{"compound": "tetragonal Mn3Ge", "space_group": "I4/mmm, tetragonal", "method": "r²SCAN", "max. atomic moment [μ_B]": 3.60, "spontaneous magnetization [T]": 0.27, "unsigned degree of spin polarisation at E_F [%]": 57, "ferromagnetic stabilization energy relative to the lowest competing magnetic order [meV per magnetic atom]": -153, "measured": "ordered moment 1.9 μB (D0_22, for Mn, 298 K, composition Mn3.4Ge, site II), saturation magnetisation 0.09 T (D0_22, 298 K)"}